Simulation summary

Task: estimate the HSE06 result for the (110) surface of Ag2Al2Te3Se (C2) (ending in Ag over Te, from the bulk band edges).
Answer: electron affinity χ 3.59 eV

Q: What does HSE06 give for a Ba2GeS4(001) slab (Pnma, orthorhombic) (outermost layer Ba, subsurface 2 S, from the bulk band edges)?
A: The electron affinity χ is 1.78 eV.

Task: estimate the HSE06 result for a La2Zr2O7(111) slab (C2/m, monoclinic) (outermost layer O, subsurface O and La, from the bulk band edges).
Answer: electron affinity χ 0.98 eV

Task: estimate the r²SCAN result for a V2S3(10-1) slab (P2_1/m, monoclinic) (outermost layer S, subsurface S and V, from the bulk band edges).
Answer: electron affinity χ 5.08 eV

Q: What does HSE06 give for an In3CrF6(11-20) slab (R-3, rhombohedral) (outermost layer In, subsurface In, 4 F, In and F, from the bulk band edges)?
A: The electron affinity χ is 2.44 eV.

Q: What does HSE06 give for an Al2Te5(001) slab (C2/m, monoclinic) (outermost layer a half-occupied layer of Te, subsurface Te and AlTe, from the bulk band edges)?
A: The electron affinity χ is 3.87 eV.

Task: estimate the r²SCAN result for a La6IrO12(10-11) slab (R-3, rhombohedral) (outermost layer O, subsurface LaO, from the bulk band edges).
Answer: electron affinity χ 3.89 eV

Q: What does HSE06 give for a Sb3O4Cl(110) slab (P2/c, monoclinic) (outermost layer Sb, subsurface O, from the bulk band edges)?
A: The electron affinity χ is 2.39 eV.

Q: What does r²SCAN give for a SrMgGe(100) slab (Pnma, orthorhombic) (outermost layer Sr, subsurface Mg, from the bulk band edges)?
A: The electron affinity χ is 1.54 eV.

Task: estimate the HSE06 result for a Mg3Sb2(10-11) slab (P-3m1, trigonal) (outermost layer Mg, subsurface Sb, from the bulk band edges).
Answer: electron affinity χ 3.19 eV
In experiments on Mg3Sb2 (P-3m1), the electron affinity is 3 eV.

Q: What does HSE06 give for a MgIn2N2(0001) slab (R-3m, rhombohedral) (outermost layer In, subsurface N, from the bulk band edges)?
A: The electron affinity χ is 4.43 eV.

Task: estimate the HSE06 result for an enargite Cu3AsS4(110) slab (outermost layer CuS, subsurface CuS and CuS, from the bulk band edges).
Answer: electron affinity χ 4.46 eV